formula  space group  system  method  remark  result
Co3Cu  R-3m  (11-20) surface, 7.4 Å film  AM05  -  DOS within ~0.2 eV of EF 1.062 states/eV per atom; spin polarization P close to the Fermi level -71.34 %; highest spin moment of any atom 1.842 μB
silicon carbide  P3m1, #156  O_C (site 1 of 5), 1-in-35 replacement  HSE06  -  a 3.069 Å; c-axis lattice parameter 12.62 Å; average distance from the dopant site to its 4 nearest neighbors 2.049 Å; change in cell volume per atom 0.142 %
K2TeSe3  P21/c  (001) surface, 6.3 Å film  GAM  doubtful: it includes the strain energy of another functional's geometry  E_surf 0.12 J/m^2
InMgZr2  I4/mmm, #139  (100) slab, 10.9 Å thick layer  HSE06  -  DOS within ~0.2 eV of EF 0.856 states/eV per atom
Cu3NiPt2  C2/m, #12  -  PBEsol  -  K0 220 GPa
C7Nb2Ta5  R-3m, #166  B_C (site 2 of 4), with 14.3% boron  rMS-RPBEl  -  DOS within ~0.4 eV of EF 0.320 states/eV per atom
BaCd2Cs2Se4  C2/m, #12  S_Se (3-fold site), 1-in-12 replacement  GW (G₀W₀@r²SCAN)  -  theoretical maximum gap around the Fermi energy 2.688 eV; theoretical energy of the lowest unoccupied state relative to the highest occupied state 2.688 eV
Al2SSi  I-42d, #122  -  WC  -  hole eff. mass (directional harmonic avg.) 0.586 m_e
Al6CoNi2Ru3  I4/mmm, #139  neutral V_Ni, vs. pure elements, 24 atoms/cell  r²SCAN-L  doubtful: it includes the strain energy of another functional's geometry  defect formation enthalpy ΔHf 1.70 eV
Ge3HfLa  P6_3/mmc, #194  (11-20) slab, 6.4 Å thick layer  HSE06  doubtful: it includes the strain energy of another functional's geometry  E_surf 1.34 J/m^2
CaSb  P6_3/mmc, #194  neutral V_Sb, simulation box of 32 atoms  r2SCAN  -  theoretical energy of the lowest unoccupied state relative to the highest occupied state 0.000 eV
NbW4S8Se2  Cm  -  r²SCAN+rVV10  -  DOS within ~0.4 eV of EF 0.241 states/eV per atom
Ga3Ti2  P4/m, #83  (110) slab, 4.4 Å thick layer  PBEsol  -  E_surf 2.16 J/m^2
GaInLa3Pt3Sn  Pm, #6  -  HSE06  -  DOS within ~0.4 eV of EF 0.486 states/eV per atom
CdCl5Cs3  I4/mcm, #140  neutral V_Cl (6-fold site), simulation box of 36 atoms  AM05  -  net spin magnetic moment per cell 1 μB; highest spin moment of any atom 0.582 μB
Au4Ca3Zn7  P-1, #2  -  r2SCAN  -  DOS within ~0.4 eV of EF 0.382 states/eV per atom
AuCrSe4  P2/m, #10  neutral Au_Se (next to 2 Cr and 1 Se), vs. pure elements, 24 atoms/cell  HSE06  doubtful: it includes the strain energy of another functional's geometry  defect formation enthalpy ΔHf 1.43 eV
Pd4Si3Sr2Zn  P-4m2, #115  Sb_Si (4-fold site), 1-in-12 replacement  r2SCAN  -  ΔE_sub -0.43 eV
Au6CrIn  P4/mmm, #123  Fe_Cr, 1-in-4 replacement  r2SCAN  not the ground state  a 4.179 Å; c-axis lattice parameter 8.109 Å; average distance from the dopant site to its 12 nearest neighbors 2.875 Å; change in cell volume per atom -0.326 %
Cs4O6SSe  P3m1, #156  -  r²SCAN+D3(BJ)  doubtful: it includes the strain energy of another functional's geometry  ΔE_mix vs. P-3m1 Cs2SO3 and P-3m1 Cs2SeO3 0.953 meV per atom
BaSrPtZn  R3m  -  r2SCAN  -  a 4.473 Å; c-axis lattice parameter 24.51 Å
ordered Cs0.5Rb1.5IrClBr5  Pmm2, #25  -  r2SCAN  -  net spin moment 0.11 μ_B/atom
Mg2Cr2O7  -  (110) film, about 15 Å thick (on the ordered crystal's own axes), with Se for the outermost O  HISS  doubtful  ionization potential (IP) 6.15 eV
MgCdSSe  Cm  (010) surface, 4.2 Å film  HSE06  -  theoretical minimum vertical band gap 3.658 eV